Ni(CH2CHCH2)Cp adsorbed on Al-terminated Ni2Al3(10-11)
functional: optB88-vdW//rev-vdW-DF2
remark: the same calculation in rev-vdW-DF2 missed its lab check on binding energies
Gibbs adsorption energy within the harmonic approximation at 200 °C and 10 Pa: 0.03 eV
Gibbs adsorption energy within the harmonic approximation at 300 °C and 10 Pa: 0.31 eV
Gibbs adsorption energy within the harmonic approximation at 400 °C and 10 Pa: 0.58 eV

N<sub>2</sub> adsorbed on the Al/Ru-terminated RuAl(110) surface
functional: rev-vdW-DF2
remark: this method missed its lab check on binding energies
Gibbs adsorption energy within the harmonic approximation at 200 °C and 10 Pa: 0.17 eV
Gibbs adsorption energy within the harmonic approximation at 300 °C and 10 Pa: 0.38 eV
Gibbs adsorption energy within the harmonic approximation at 400 °C and 10 Pa: 0.60 eV

Rh(100) with adsorbed H<sub>2</sub>
functional: r2SCAN+rVV10//rev-vdW-DF2
remark: the same calculation in rev-vdW-DF2 missed its lab check on binding energies; some starts fell apart, so it may be short-lived
Gibbs adsorption energy within the harmonic approximation at 200 °C and 10 Pa: 0.58 eV
Gibbs adsorption energy within the harmonic approximation at 300 °C and 10 Pa: 0.71 eV
Gibbs adsorption energy within the harmonic approximation at 400 °C and 10 Pa: 0.84 eV

AlH2(acac) adsorbed on Al-terminated NiAl(100), acac: acetylacetonate
functional: r2SCAN+rVV10//rev-vdW-DF2
remark: the same calculation in rev-vdW-DF2 missed its lab check on binding energies; a bond is so stretched that an adsorbate may be little more than its pieces
Gibbs adsorption energy within the harmonic approximation at 200 °C and 10 Pa: -2.50 eV
Gibbs adsorption energy within the harmonic approximation at 300 °C and 10 Pa: -2.17 eV
Gibbs adsorption energy within the harmonic approximation at 400 °C and 10 Pa: -1.85 eV

HI adsorbed on Al/Cu-terminated θ-CuAl2(101)
functional: rev-vdW-DF2
remark: this method missed its lab check on binding energies; some starts fell apart, so it may be short-lived
Gibbs adsorption energy within the harmonic approximation at 200 °C and 10 Pa: 0.73 eV
Gibbs adsorption energy within the harmonic approximation at 300 °C and 10 Pa: 0.94 eV
Gibbs adsorption energy within the harmonic approximation at 400 °C and 10 Pa: 1.14 eV